{"compound": "SbTiO3", "space_group": "No. 160", "method": "MACE-MPA-0 (machine-learned potential)", "shear modulus (Hill average) [GPa]": 34.60, "Young's modulus (Hill average) [GPa]": 92.58, "elastic constant C11 [GPa]": 163.3, "elastic constant C12 [GPa]": 92.96, "elastic constant C13 [GPa]": 57.26, "elastic constant C33 [GPa]": 130.9}
{"compound": "LaIr2SnSi", "space_group": "I4mm", "method": "PET-OMat-S (machine-learned potential)", "shear modulus (Hill average) [GPa]": 70.62, "Young's modulus (Hill average) [GPa]": 177.0, "elastic constant C11 [GPa]": 218.9, "elastic constant C12 [GPa]": 102.0, "elastic constant C13 [GPa]": 72.12, "elastic constant C33 [GPa]": 165.1}
{"compound": "Cd5ZnS5Te", "space_group": "P3m1", "method": "r2SCAN", "shear modulus (Hill average) [GPa]": 16.96, "Young's modulus (Hill average) [GPa]": 46.34, "elastic constant C11 [GPa]": 79.67, "elastic constant C12 [GPa]": 46.55, "elastic constant C13 [GPa]": 42.07}
{"compound": "CaPb2Te3", "space_group": "P-3m1", "system": "on the lattice of SrPb2Te3", "method": "PBEsol", "shear modulus (Hill average) [GPa]": 22.35, "Young's modulus (Hill average) [GPa]": 55.33, "elastic constant C11 [GPa]": 62.68, "elastic constant C12 [GPa]": 16.53, "elastic constant C13 [GPa]": 25.63}
{"compound": "PtBa4SI2", "space_group": "No. 10", "method": "MACE-MPA-0 (machine-learned potential)", "shear modulus (Hill average) [GPa]": 10.79, "Young's modulus (Hill average) [GPa]": 27.54, "Poisson's ratio (Hill average)": 0.276, "longitudinal speed of sound in a polycrystal [km/s]": 2.544, "transverse speed of sound in a polycrystal [km/s]": 1.416, "elastic Debye temperature [K]": 137.6}
{"compound": "Bi2Y4Se9", "space_group": "No. 2", "method": "MACE-MPA-0+D3(BJ) (machine-learned potential)", "shear modulus (Hill average) [GPa]": 17.88, "Young's modulus (Hill average) [GPa]": 44.37, "Poisson's ratio (Hill average)": 0.241}
{"compound": "MoC", "space_group": "No. 194", "measured": "MoC (hexagonal): Poisson's ratio 0.204; MoC (phase not stated): Debye temperature 620 K", "method": "PET-OMat-S (machine-learned potential)", "shear modulus (Hill average) [GPa]": 219.6, "Young's modulus (Hill average) [GPa]": 541.1, "Poisson's ratio (Hill average)": 0.232, "longitudinal speed of sound in a polycrystal [km/s]": 8.584, "transverse speed of sound in a polycrystal [km/s]": 5.071, "elastic Debye temperature [K]": 764.0}
{"compound": "Sn2Ge2SSeTe2", "space_group": "No. 160", "method": "PET-OMat-S (machine-learned potential)", "shear modulus (Hill average) [GPa]": 15.74, "Young's modulus (Hill average) [GPa]": 39.93, "elastic constant C11 [GPa]": 66.82, "elastic constant C12 [GPa]": 19.26, "elastic constant C13 [GPa]": 20.76, "elastic constant C33 [GPa]": 27.63}
{"compound": "NiCs2IClBr2", "space_group": "No. 6", "system": "on the lattice of Cs2PtIClBr2", "method": "PET-OMat-S (machine-learned potential)", "shear modulus (Hill average) [GPa]": 4.18, "Young's modulus (Hill average) [GPa]": 10.38, "Poisson's ratio (Hill average)": 0.241, "longitudinal speed of sound in a polycrystal [km/s]": 1.900, "transverse speed of sound in a polycrystal [km/s]": 1.110, "elastic Debye temperature [K]": 102.9}
{"compound": "SnMn4Sr2Si3", "space_group": "No. 38", "method": "PET-OMat-S (machine-learned potential)", "shear modulus (Hill average) [GPa]": 41.20, "Young's modulus (Hill average) [GPa]": 97.13, "Poisson's ratio (Hill average)": 0.179, "longitudinal speed of sound in a polycrystal [km/s]": 4.492, "transverse speed of sound in a polycrystal [km/s]": 2.809, "elastic Debye temperature [K]": 345.1}
{"compound": "MgGaInO4", "space_group": "No. 160", "method": "PBEsol", "shear modulus (Hill average) [GPa]": 61.10, "Young's modulus (Hill average) [GPa]": 162.5, "elastic constant C11 [GPa]": 242.2, "elastic constant C12 [GPa]": 133.6, "elastic constant C13 [GPa]": 111.2}
{"compound": "Al3MnNiPtZr3", "space_group": "No. 174", "method": "PBEsol", "shear modulus (Hill average) [GPa]": 66.09, "Young's modulus (Hill average) [GPa]": 173.4, "elastic constant C11 [GPa]": 238.4, "elastic constant C12 [GPa]": 94.44, "elastic constant C13 [GPa]": 132.4, "elastic constant C33 [GPa]": 187.2}
{"compound": "AlZnCuSc", "space_group": "No. 216", "method": "MACE-MPA-0 (machine-learned potential)", "shear modulus (Hill average) [GPa]": 45.85, "Young's modulus (Hill average) [GPa]": 118.1, "elastic constant C11 [GPa]": 131.7, "elastic constant C12 [GPa]": 73.57, "elastic constant C44 [GPa]": 62.26, "Poisson's ratio (Hill average)": 0.288}
{"compound": "Cu12InSn2", "space_group": "I4/m", "method": "PET-OMAD-S (machine-learned potential)", "shear modulus (Hill average) [GPa]": 26.95, "Young's modulus (Hill average) [GPa]": 75.19, "elastic constant C11 [GPa]": 151.0, "elastic constant C12 [GPa]": 87.02, "elastic constant C13 [GPa]": 117.6, "elastic constant C33 [GPa]": 132.6}
{"compound": "RhCo4Ti3", "space_group": "No. 166", "method": "PET-OMat-S (machine-learned potential)", "shear modulus (Hill average) [GPa]": 49.68, "Young's modulus (Hill average) [GPa]": 136.5, "elastic constant C11 [GPa]": 283.6, "elastic constant C12 [GPa]": 158.8, "elastic constant C13 [GPa]": 115.6, "elastic constant C33 [GPa]": 283.2}
{"compound": "NaSbS2", "space_group": "C2/c", "method": "PBEsol", "shear modulus (Hill average) [GPa]": 17.38, "Young's modulus (Hill average) [GPa]": 43.29, "Poisson's ratio (Hill average)": 0.245, "longitudinal speed of sound in a polycrystal [km/s]": 3.697, "transverse speed of sound in a polycrystal [km/s]": 2.147}
{"compound": "Sr2Sn2SeS3", "space_group": "I4/mmm", "method": "PET-MAD-S 1.6 (machine-learned potential)", "shear modulus (Hill average) [GPa]": 29.22, "Young's modulus (Hill average) [GPa]": 73.90, "elastic constant C11 [GPa]": 123.2, "elastic constant C12 [GPa]": 18.06, "elastic constant C13 [GPa]": 17.74, "elastic constant C33 [GPa]": 117.7}
{"compound": "GeSn3S7Se", "space_group": "R3m", "method": "MACE-MPA-0 (machine-learned potential)", "shear modulus (Hill average) [GPa]": 27.23, "Young's modulus (Hill average) [GPa]": 68.09, "elastic constant C11 [GPa]": 79.68, "elastic constant C12 [GPa]": 23.96, "elastic constant C13 [GPa]": 25.10, "elastic constant C33 [GPa]": 104.2}
{"compound": "VTaO4", "space_group": "No. 31", "method": "MACE-MPA-0 (machine-learned potential)", "shear modulus (Hill average) [GPa]": 65.62, "Young's modulus (Hill average) [GPa]": 171.4, "Poisson's ratio (Hill average)": 0.306, "longitudinal speed of sound in a polycrystal [km/s]": 5.762, "transverse speed of sound in a polycrystal [km/s]": 3.047, "elastic Debye temperature [K]": 448.1}
{"compound": "Cu2Au7", "space_group": "No. 12", "method": "EAM (force field)", "shear modulus (Hill average) [GPa]": 34.85, "Young's modulus (Hill average) [GPa]": 97.45, "Poisson's ratio (Hill average)": 0.398, "longitudinal speed of sound in a polycrystal [km/s]": 3.431, "transverse speed of sound in a polycrystal [km/s]": 1.411, "elastic Debye temperature [K]": 189.2}
{"compound": "Zn3CdS3Se", "space_group": "No. 38", "method": "Stillinger-Weber (force field)", "shear modulus (Hill average) [GPa]": 36.43, "Young's modulus (Hill average) [GPa]": 94.95, "Poisson's ratio (Hill average)": 0.303, "longitudinal speed of sound in a polycrystal [km/s]": 5.294, "transverse speed of sound in a polycrystal [km/s]": 2.813, "elastic Debye temperature [K]": 335.0}
{"compound": "CeAg2N2", "space_group": "No. 164", "method": "PET-OMat-S (machine-learned potential)", "shear modulus (Hill average) [GPa]": 45.94, "Young's modulus (Hill average) [GPa]": 120.8, "elastic constant C11 [GPa]": 196.4, "elastic constant C12 [GPa]": 84.96, "elastic constant C13 [GPa]": 83.26, "elastic constant C33 [GPa]": 118.3}
{"compound": "SiSb", "space_group": "R3m", "method": "r2SCAN+rVV10", "shear modulus (Hill average) [GPa]": 21.73, "Young's modulus (Hill average) [GPa]": 52.67, "elastic constant C11 [GPa]": 112.3, "elastic constant C12 [GPa]": 27.47, "elastic constant C13 [GPa]": 10.89}
{"compound": "CuBa2LiO4", "space_group": "No. 123", "method": "N12", "shear modulus (Hill average) [GPa]": 37.35, "Young's modulus (Hill average) [GPa]": 98.35, "elastic constant C11 [GPa]": 183.8, "elastic constant C12 [GPa]": 34.76, "elastic constant C13 [GPa]": 49.24}